With DFT (r2SCAN), we obtain for a mercury atom occupying a gold lattice site (HgAu) in AuFrSe in No. 63 (12.5% Hg substitution) a total spin moment ms of the cell of 1 μ_B and a maximum local spin moment of 0.216 μ_B.

Calculations on a nickel atom occupying a boron lattice site (NiB) in w-BN in No. 186 (1-in-36 replacement) with r²SCAN+rVV10 yield a total spin moment ms of the cell of 3 μ_B and a maximum local spin moment of 1.595 μ_B.

Calculations on a carbon atom occupying a nitrogen lattice site (CN) in AgH₃NBr in No. 11 (1-in-12 replacement) with DFT (r2SCAN) yield a total spin moment ms of the cell of 1 μ_B and a maximum local spin moment of 0.139 μ_B.

Calculations on a zinc atom occupying an iron lattice site (ZnFe) in FeNa₃F₆ in No. 14 (1-in-4 replacement) with DFT (r2SCAN) yield a total spin moment ms of the cell of 14 μ_B and a maximum local spin moment of 4.108 μ_B.

With DFT (r2SCAN), we obtain for a nitrogen atom occupying an oxygen lattice site (NO) (site 1 of 4) in Zn₃MgO₄ in No. 26 (12.5% N substitution) a total spin moment ms of the cell of 1 μ_B.

With r²SCAN+rVV10, we obtain for an arsenic atom occupying an oxygen lattice site (AsO) (site 3 of 4) in Li₂B₄O₇ in No. 110 (1-in-28 replacement) a total spin moment ms of the cell of 1 μ_B and a maximum local spin moment of 0.254 μ_B.

Calculations on an iridium atom occupying a cobalt lattice site (IrCo) in olivine-type CoPO₄ (1-in-8 replacement) with r²SCAN+rVV10 (remark: not the ground state) yield a total spin moment ms of the cell of 28 μ_B and a maximum local spin moment of 3.009 μ_B.

With r²SCAN+rVV10, we obtain for a neutral vacancy on the scandium sublattice (VSc) (site 1 of 2) in Ag₃PdSc₃O₈ in No. 12 (30-atom simulation cell) a total spin moment ms of the cell of 2.999 μ_B and a maximum local spin moment of 0.341 μ_B.